Simulation summary

When a neutral Au vacancy in CsAgAu2Se2 (C2/m) (36-atom cell, from the pure elements) is calculated with r2SCAN, the defect formation energy is 1.21 eV. When substitutional Te on the I site in MgH4O2I2 (No. 12) (1 in every 6 substituted) is calculated with LDA, the total spin magnetic moment of the cell is 0.999 μB and the largest on-site spin moment is 0.366 μB.